Computed values

- InGaZnO4 in the amorphous phase, O atom (neighbours Ga at 1.87 Å (which has 4 O), Zn at 1.94 Å (5 O), Zn at 2.07 Å (4 O)), pristine, quenched model 5, 1 eV broadening, energies calibrated against the measured ZnO peak: r²SCAN with half a core hole (remark: such values missed their lab check; a learned potential made the glass) onset of the O K-edge absorption (where the cross-section reaches 0.25 Mb) 531.85 eV, centroid of the O K-edge absorption (over 528 to 548 eV) 538.92 eV, peak energy of the O K-edge absorption (1st of 3 peaks) 534.6 eV, peak energy of the O K-edge absorption (2nd of 3 peaks) 540.8 eV, peak energy of the O K-edge absorption (3rd of 3 peaks) 544.8 eV
- amorphous mixed oxide of indium, gallium and zinc in the atomic proportions 1:1:4, O atom (neighbours Ga at 1.85 Å (which has 4 O), Zn at 2.01 Å (4 O), Zn at 2.01 Å (5 O), Zn at 2.03 Å (4 O)), pristine, quenched model 4, 1 eV broadening, energies calibrated against the measured ZnO peak: r²SCAN with half a core hole (remark: such values missed their lab check; a learned potential made the glass) onset of the O K-edge absorption (where the cross-section reaches 0.25 Mb) 532.61 eV, centroid of the O K-edge absorption (over 528 to 548 eV) 539.02 eV, peak energy of the O K-edge absorption (1st of 2 peaks) 535.0 eV, peak energy of the O K-edge absorption (2nd of 2 peaks) 537.4 eV
- amorphous mixed oxide of indium, gallium and zinc in the atomic proportions 10:1:1, O atom (neighbours Zn at 1.94 Å (which has 4 O), In at 2.03 Å (4 O), In at 2.03 Å (6 O)), defect-free cell from quench 4, reconstructed into a lower-energy geometry, 1 eV spectral smearing, energy scale anchored to the experimental peak of ZnO: LAK with a full core hole on r²SCAN geometries (remark: such values missed their lab check; a learned potential made the glass) onset of the O K-edge absorption (where the cross-section reaches 0.25 Mb) 531.17 eV, centroid of the O K-edge absorption (over 528 to 548 eV) 538.25 eV, peak energy of the O K-edge absorption (1st of 3 peaks) 532.7 eV, peak energy of the O K-edge absorption (2nd of 3 peaks) 535.8 eV, peak energy of the O K-edge absorption (3rd of 3 peaks) 547.3 eV
- amorphous In-Ga-O with In:Ga = 3:1, O atom (neighbours Ga at 1.84 Å (which has 4 O), In at 2.08 Å (5 O), In at 2.13 Å (5 O); 2.16 Å from the defect) at an O vacancy (charge +2; the missing O was bonded to 4 In; nearest metals In at 2.3 Å, In at 2.3 Å, In at 2.5 Å, In at 3.0 Å and In at 3.2 Å), broadened by 1 eV, energy scale aligned to the experimental peak of ZnO: LAK with a full core hole on r²SCAN geometries (remark: such values missed their lab check; a learned potential made the glass; includes a lasting rearrangement of the glass) onset of the O K-edge absorption (where the cross-section reaches 0.25 Mb) 531.86 eV, centroid of the O K-edge absorption (over 528 to 548 eV) 538.19 eV, peak energy of the O K-edge absorption (1st of 2 peaks) 536.2 eV, peak energy of the O K-edge absorption (2nd of 2 peaks) 543.8 eV
- amorphous In2O3, O atom (neighbours In at 2.13 Å (which has 5 O), In at 2.15 Å (6 O), In at 2.51 Å (6 O), In at 2.54 Å (6 O); 1.97 Å from the defect) at an O vacancy (charge +2; the missing O was bonded to 4 In; nearest metals In at 2.0 Å, In at 2.4 Å, In at 2.5 Å, In at 2.7 Å and In at 3.2 Å), 1 eV broadening, energy scale calibrated to ZnO's measured peak: LAK with a full core hole on r²SCAN geometries (remark: such values missed their lab check; a learned potential made the glass; includes a lasting rearrangement of the glass) onset of the O K-edge absorption (where the cross-section reaches 0.25 Mb) 531.27 eV, centroid of the O K-edge absorption (over 528 to 548 eV) 537.77 eV, peak energy of the O K-edge absorption (1st of 3 peaks) 532.9 eV, peak energy of the O K-edge absorption (2nd of 3 peaks) 536.8 eV, peak energy of the O K-edge absorption (3rd of 3 peaks) 539.6 eV
- amorphous mixed oxide of indium, gallium and zinc in the atomic proportions 1:3:2, O atom (neighbours Zn at 1.95 Å (which has 4 O), Zn at 2.04 Å (4 O), In at 2.10 Å (5 O), In at 2.14 Å (6 O)), pristine, quenched model 2, 1 eV broadening, energies calibrated against the measured ZnO peak: r²SCAN with half a core hole (remark: such values missed their lab check; a learned potential made the glass) onset of the O K-edge absorption (where the cross-section reaches 0.25 Mb) 531.86 eV, centroid of the O K-edge absorption (over 528 to 548 eV) 539.07 eV, peak energy of the O K-edge absorption (1st of 3 peaks) 533.5 eV, peak energy of the O K-edge absorption (2nd of 3 peaks) 537.1 eV, peak energy of the O K-edge absorption (3rd of 3 peaks) 541.5 eV
- amorphous mixed oxide of indium, gallium and zinc in the atomic proportions 2:1:2, O atom (neighbours Ga at 1.88 Å (which has 4 O), Zn at 2.07 Å (4 O), In at 2.25 Å (6 O), In at 2.37 Å (5 O); 2.31 Å from the defect) at an O vacancy (charge +2; the missing O was bonded to 2 In and 1 Zn; nearest metals In at 2.1 Å, In at 2.4 Å, Zn at 2.7 Å, Ga at 3.1 Å and Zn at 3.4 Å), broadened by 1 eV, energy scale aligned to the experimental peak of ZnO: r²SCAN with a full core hole (remark: such values missed their lab check; a learned potential made the glass) onset of the O K-edge absorption (where the cross-section reaches 0.25 Mb) 531.45 eV, centroid of the O K-edge absorption (over 528 to 548 eV) 538.13 eV, peak energy of the O K-edge absorption (1st of 3 peaks) 534.4 eV, peak energy of the O K-edge absorption (2nd of 3 peaks) 537.6 eV, peak energy of the O K-edge absorption (3rd of 3 peaks) 546.0 eV
- amorphous mixed oxide of indium, gallium and zinc in the atomic proportions 3:1:1, O atom (of a hydroxyl; neighbours Ga at 1.94 Å (which has 4 O), Zn at 2.06 Å (4 O); H at 0.972 Å; 0.97 Å from the defect) at interstitial H (charge +1; as a hydroxyl; nearest metals Ga at 2.4 Å, Zn at 2.7 Å, Zn at 2.8 Å, Zn at 2.9 Å and Ga at 3.0 Å), broadened by 1 eV, energy scale aligned to the experimental peak of ZnO: r²SCAN with a full core hole (remark: such values missed their lab check; a learned potential made the glass) onset of the O K-edge absorption (where the cross-section reaches 0.25 Mb) 533.86 eV, centroid of the O K-edge absorption (over 528 to 548 eV) 539.23 eV, peak energy of the O K-edge absorption (1st of 3 peaks) 535.4 eV, peak energy of the O K-edge absorption (2nd of 3 peaks) 537.3 eV, peak energy of the O K-edge absorption (3rd of 3 peaks) 542.4 eV